First-principles data

At the DFT-PBEsol level, RhCu₇ intermetallic (P6̄m2, #187) shows a cell volume per atom of 12.9 A^3/atom.

According to PET-OMat-S (machine-learned potential), ZnPd₃ intermetallic (P6₃/mmc, #194) (on the lattice of MnPd3) has a C44 of 29.47 GPa, a Poisson's ratio from the Hill-averaged bulk and shear moduli of 0.403, a polycrystalline P-wave velocity of 4.221 km/s, a shear sound speed (polycrystalline) of 1.702 km/s and a Debye temperature ΘD from the average sound velocity of 231.9 K.